First-principles data

## Ga2S3 (gallium(III) sulfide) (R-3c, no. 167), fixed In2S3 cell
DFT (LDA) results
remark: doubtful
electronic density of states near the Fermi level (within about 0.2 eV): 0.024 states/eV per atom